Computed values

[r2SCAN meta-GGA] sodium lithium beryllium arsenide NaLiBe2As2 in P-3m1, (11-20) surface plane, 9.5 Å thick film: electron affinity χ = 3.05 eV
[r²SCAN+rVV10] TiSnS3Se, neutral Se monovacancy (next to 2 Sn and 1 Ti) in a sheet, 36-atom simulation cell (remark: doubtful): electron affinity χ = 5.46 eV
[GAM] lithium thallium bromide Li3Tl2Br5 in C2/m, (0 1 0) surface plane, 6.3 Å thick film: electron affinity χ = 2.83 eV
[r²SCAN+D3(BJ)] VSe2H in R3m, two-dimensional crystal, 2-layer: electron affinity χ = 4.44 eV
[DFT-LDA] BiSbSe2Te in P21/m, two-dimensional crystal, 1-layer-thick film: electron affinity χ = 4.93 eV
[HSE06 hybrid DFT] intermetallic Zr2Pt2AlBi (1 1 0) surface in I-42d, 11.2 Å thick film: electron affinity χ = 3.84 eV
[HSEsol] Po2Bi2S in R-3m, two-dimensional crystal, 2-layer: electron affinity χ = 4.47 eV
[GGA-PBEsol] Cd2OS (0 1 0) surface in Cm, 7.7 Å thick film: electron affinity χ = 4.74 eV
[HSE06 hybrid DFT] ordered Mg0.25Cd0.75Te (0 1 0) surface in Cm, 4.6 Å thick film: electron affinity χ = 2.99 eV
[GGA-PBEsol] TlNO2 (thallium nitrite) in P3121, (10-10) surface plane, 11.1 Å thick film: electron affinity χ = 3.82 eV
[HISS+SOC] LaAlWO6 in P312, (11-20) surface, 5.1 Å film: electron affinity χ = 3.81 eV
[HSEsol] potassium tin bromide K2SnBr4 in C2/m, (1 0 0) surface plane, 6.2 Å thick film: electron affinity χ = 2.11 eV
[WC] MgHfO3 in R-3, (10-11) surface, 4.4 Å film: electron affinity χ = 1.12 eV
[GGA-PBEsol] calcium tungsten nitride Ca3W2N6, (101) thin film, around 8 Å in thickness, indices relative to the ordered structure's axes, outermost N exchanged for As: electron affinity χ = 4.31 eV
[HISS] rubidium copper tantalum selenide Rb2CuTaSe4 in Fddd, (0 1 0) surface plane, 13.8 Å thick film: electron affinity χ = 2.56 eV
[GGA-PBEsol] cesium nickel chloride Cs2NiCl5 in I4mm, (1 0 0) surface plane, 7.2 Å thick film: electron affinity χ = 5.36 eV
[HISS] sodium ruthenium bismuth oxide NaRuBi2O6 in P21/c, (0 0 1) surface plane, 4.0 Å thick film (remark: not the ground state; doubtful: this k-mesh is coarse for a metal): electron affinity χ = 3.38 eV
[r2SCAN meta-GGA] KHO (0 1 0) surface in P21/c, 9.8 Å thick film: electron affinity χ = 0.64 eV
[HSE06 hybrid DFT] PdN2O6 in P21/c, two-dimensional crystal, 2-layer: electron affinity χ = 4.72 eV
[HLE16] Ba2HgAsSb (0 1 0) surface in P21/m, 9.4 Å thick film: electron affinity χ = 3.06 eV
[DFT-LDA] magnesium lead tin selenide MgPbSnSe3 in P3m1, (11-20) surface plane, 6.2 Å thick film: electron affinity χ = 4.22 eV
[BLYP] CsAsF4 (cesium tetrafluoroarsenate(III)) in C2, (1 0 0) surface plane, 19.0 Å thick film: electron affinity χ = 1.86 eV
[SG4] Cu2SiS3 (0 1 0) surface in Fdd2, 5.5 Å thick film (remark: doubtful: the result may owe much to the strain of another method's geometry): electron affinity χ = 4.86 eV
[PBEsol+D3(BJ)] ordered Hg0.5Zn0.5Se, (100) thin film, t_film ≈ 11 Å, surface ∥ parent {10-10}_hex, S replacing the outermost Se: electron affinity χ = 4.36 eV
[HSE06 hybrid DFT] Cs2SnHg2Te4 in C2/m, (010) surface, 7.0 Å film: electron affinity χ = 2.40 eV
[r²SCAN+D3(BJ)] As2Se3 in C2/m, sheet, 1 layer: electron affinity χ = 4.34 eV
[r2SCAN meta-GGA] magnesium manganese chloride Mg2MnCl6 in C2/m, two-dimensional crystal, 1-layer-thick film: electron affinity χ = 3.76 eV
[HISS] gold bismuth oxide AuBiO2, (001) thin film, around 12 Å in thickness, indices relative to the ordered structure's axes, outermost Bi exchanged for Y: electron affinity χ = 2.24 eV
[r2SCAN meta-GGA] ordered CdS0.4Se0.6 (1 0 0) surface in I-4m2, 8.5 Å thick film: electron affinity χ = 4.20 eV
[HSEsol] ZnSn3O4, sheet (remark: doubtful): electron affinity χ = 2.22 eV
[TASK] layered LiRhO2 (11-20) surface, 9.1 Å thick film: electron affinity χ = 3.57 eV
[HISS] Sr2ZnPAs (1 0 0) surface in Cmc21, 8.4 Å thick film: electron affinity χ = 2.17 eV